DFT results

1. underdense amorphous InGaZnO$_4$ of density 4.75 g/cm³, O atom (neighbours In at 2.09 Å (which has 5 O), In at 2.12 Å (5 O), In at 2.15 Å (4 O); 2.46 Å from the defect) at an O vacancy (charge 0; the missing O was bonded to 3 In; nearest metals In at 1.7 Å, In at 1.9 Å, In at 2.0 Å, Zn at 3.1 Å and Zn at 3.4 Å): r2SCAN (remark: such values missed their lab check; a learned potential made the glass) ¹⁷O QCC (C_Q) 3.84 MHz, EFG asymmetry parameter η 0.64